First-principles data

amorphous oxide with a metal composition of In:Ga:Zn = 2:2:1, O atom (bonded to 1 In, 2 Ga and 1 Zn; to 1 In and 2 Zn without the defect; 3.46 Å from the defect) at interstitial H (charge -1; as a hydroxyl; nearest metals In at 2.5 Å, Zn at 2.5 Å, In at 2.9 Å, Zn at 3.0 Å and In at 3.2 Å) by HSE06 on r2SCAN geometries (remark: such values missed their lab check; a learned potential made the glass; metals trap two of the electrons, and in HSE06 such forms are almost never as stable as charge +1; includes a lasting rearrangement of the glass) → ¹⁷O C_Q 3.12 MHz
amorphous oxide with a metal composition of In:Ga:Zn = 1:1:4, O atom (bonded to 1 In, 1 Ga and 2 Zn; 3.28 Å from the defect) at an O vacancy holding two H (charge +2; as one H on metal and a hydroxyl; the missing O was bonded to 4 Zn; nearest metals Zn at 2.0 Å, Zn at 2.3 Å, Zn at 2.3 Å, Zn at 2.3 Å and Zn at 3.5 Å) by HSE06 on r2SCAN geometries (remark: such values missed their lab check; a learned potential made the glass) → ¹⁷O C_Q -1.82 MHz
amorphous oxide with a metal composition of In:Ga:Zn = 1:1:2, O atom (bonded to 2 In, 1 Ga and 1 Zn at 1.93 to 2.30 Å), pristine, quenched model 5 by r2SCAN with semicore states (remark: such values missed their lab check; a learned potential made the glass) → ¹⁷O C_Q -2.17 MHz
amorphous InGaZnO4 of low density (4.75 g/cm³), O atom (bonded to 1 In and 2 Ga; 3.40 Å from the defect) at an O vacancy (charge +2; the missing O was bonded to 2 Ga and 1 Zn; nearest metals Ga at 2.5 Å, Ga at 2.9 Å, Zn at 3.0 Å, Ga at 3.6 Å and In at 3.8 Å) by r2SCAN (remark: such values missed their lab check; a learned potential made the glass) → ¹⁷O C_Q 4.25 MHz, EFG asymmetry parameter η 0.64
non-crystalline In-Zn oxide of metal composition In:Zn = 1:5, O atom (bonded to 4 Zn at 1.92 to 2.06 Å) (the higher in coupling of 2 such), pristine, quenched model 1 by HSE06 on r2SCAN geometries (remark: such values missed their lab check; a learned potential made the glass) → ¹⁷O C_Q 1.53 MHz
non-crystalline In-Ga oxide of metal composition In:Ga = 3:1, O atom (bonded to 4 In; 3.26 Å from the defect) at interstitial H (charge -1; as a hydroxyl; nearest metals Ga at 2.5 Å, In at 2.6 Å, In at 2.9 Å, Ga at 3.0 Å and In at 3.1 Å) by HSE06 on r2SCAN geometries (remark: such values missed their lab check; a learned potential made the glass; metals trap two of the electrons, and in HSE06 such forms are almost never as stable as charge +1) → ¹⁷O C_Q -3.43 MHz
amorphous oxide with a metal composition of In:Ga:Zn = 4:1:1, O atom (bonded to 1 In, 1 Ga and 1 Zn at 1.79 to 2.06 Å), pristine, quenched model 1 by HSE06 on r2SCAN geometries (remark: such values missed their lab check; a learned potential made the glass) → ¹⁷O C_Q 4.01 MHz
non-crystalline In-Zn oxide of metal composition In:Zn = 2:1, O atom (bonded to 2 In and 1 Zn; to 3 In and 1 Zn without the defect; 3.19 Å from the defect) at an O vacancy (charge 0; the missing O was bonded to 3 In and 1 Zn; nearest metals In at 1.7 Å, Zn at 1.8 Å, In at 2.2 Å, In at 3.0 Å and In at 3.3 Å) by HSE06 on r2SCAN geometries (remark: such values missed their lab check; a learned potential made the glass; it may ionize in a larger cell) → ¹⁷O C_Q -1.51 MHz
amorphous oxide with a metal composition of In:Ga:Zn = 1:2:1, O atom (bonded to 2 Ga and 1 Zn; 3.82 Å from the defect) at interstitial H (charge +1; as a hydroxyl; nearest metals Ga at 2.4 Å, In at 2.6 Å, In at 2.7 Å, In at 2.9 Å and In at 3.0 Å) by LAK on r2SCAN geometries (remark: such values missed their lab check; a learned potential made the glass) → ¹⁷O C_Q 4.94 MHz
amorphous oxide with a metal composition of In:Ga:Zn = 3:2:1, O atom (bonded to 3 In and 1 Ga; 2.74 Å from the defect) at interstitial H (charge +1; as a hydroxyl; nearest metals Ga at 2.4 Å, In at 2.6 Å, Zn at 2.6 Å, Ga at 2.8 Å and In at 3.1 Å) by HSE06 on r2SCAN geometries (remark: such values missed their lab check; a learned potential made the glass) → ¹⁷O C_Q -2.63 MHz
non-crystalline Ga-Zn oxide of metal composition Ga:Zn = 1:1, O atom (bonded to 2 Ga and 2 Zn; 2.83 Å from the defect) at an O vacancy (charge 0; the missing O was bonded to 1 Ga and 3 Zn; nearest metals Ga at 1.6 Å, Zn at 1.8 Å, Zn at 2.5 Å, Zn at 2.7 Å and Ga at 3.6 Å) by r2SCAN (remark: such values missed their lab check; a learned potential made the glass) → ¹⁷O C_Q 3.59 MHz, EFG asymmetry parameter η 0.79
amorphous oxide with a metal composition of In:Ga:Zn = 5:1:3, O atom (bonded to 2 In and 2 Zn; 3.55 Å from the defect) at interstitial H (charge -1; as H on metal; nearest metals Zn at 1.7 Å, Zn at 1.8 Å, Zn at 1.9 Å, In at 3.3 Å and In at 3.3 Å) by r2SCAN (remark: such values missed their lab check; a learned potential made the glass; usually not the lowest form at this charge) → ¹⁷O C_Q 2.26 MHz, EFG asymmetry parameter η 0.41